Calculated properties

Within r2SCAN+rVV10, the (10-10)-oriented 180° domain wall in Al0.741Zn0.130Ti0.130N with the wurtzite structure (IDB* (zigzag) domain wall, one random supercell of 216 sites, no configurational averaging) is found to have an avg. Al bond length, mid-domain of 1.894 Å, an avg. Zn bond length, mid-domain of 2.026 Å, an avg. Ti bond length, mid-domain of 1.927 Å, a mean Al bond length at the domain wall of 1.889 Å, a mean Zn bond length at the domain wall of 2.036 Å and a mean Ti bond length at the domain wall of 1.925 Å.